{"compound": "PtO2", "system": "nanosheet, bilayer, one layer rotated by 180°, O over deeper-lying O", "method": "PBE", "E_vac − E_VBM [eV]": 6.95}
{"compound": "GaSe", "system": "sheet, two layers, parallel, Se over a hollow", "method": "revPBE+D3(BJ)", "E_vac − E_VBM [eV]": 5.31}
{"compound": "Zn2PBr", "system": "nanosheet, 2L, θ = 180°, Br atop P", "method": "PBE+D3(BJ)", "remark": "doubtful", "E_vac − E_VBM [eV]": 4.28}
{"compound": "BSb", "system": "sheet", "method": "rev-vdW-DF2", "E_vac − E_VBM [eV]": 4.69}
{"compound": "MoSe2", "system": "nanosheet, 2L, θ = 180°, Se atop Mo", "method": "LDA", "E_vac − E_VBM [eV]": 5.31}
{"compound": "Ga2SeS", "system": "nanosheet, 2L, θ = 180°, S atop Se", "method": "HSE06@PBE", "remark": "doubtful", "E_vac − E_VBM [eV]": 6.01}
{"compound": "PtSSe", "system": "nanosheet, 2L, θ = 180°, Se atop Pt", "method": "LDA", "remark": "doubtful", "E_vac − E_VBM [eV]": 6.18}
{"compound": "MoS2", "system": "nanosheet, parallel bilayer, S-on-S stacking", "method": "LDA", "E_vac − E_VBM [eV]": 5.92}
{"compound": "ZrSSe", "system": "nanosheet, 2L, θ = 180°, S atop Se", "method": "PBE+D3(BJ)", "remark": "doubtful", "E_vac − E_VBM [eV]": 5.80}
{"compound": "ZrS2", "system": "nanosheet, 2L, parallel, top-layer S over bottom-layer Zr", "method": "LDA", "E_vac − E_VBM [eV]": 6.51}
{"compound": "InTe", "system": "nanosheet, 2L, θ = 180°, Te atop In", "method": "r²SCAN+D3(BJ)", "E_vac − E_VBM [eV]": 5.30}
{"compound": "WSTe", "system": "nanosheet, 2L, parallel, top-layer S over bottom-layer Te", "method": "HSE06", "remark": "doubtful", "E_vac − E_VBM [eV]": 3.47}
{"compound": "Sb2SSeTe", "system": "sheet", "method": "r²SCAN+D3(BJ)", "remark": "doubtful", "E_vac − E_VBM [eV]": 5.96}
{"compound": "In2S3", "system": "nanosheet, 2L, θ = 180°, S atop In", "method": "PBE+D3(BJ)", "E_vac − E_VBM [eV]": 6.74}
{"compound": "Ga2TeSe", "system": "sheet, two layers, parallel, Se over a hollow", "method": "PBE+D3(BJ)", "remark": "doubtful", "E_vac − E_VBM [eV]": 4.81}
{"compound": "SnS2", "system": "nanosheet, 2L, θ = 180°, S atop Sn", "method": "LDA", "E_vac − E_VBM [eV]": 6.90}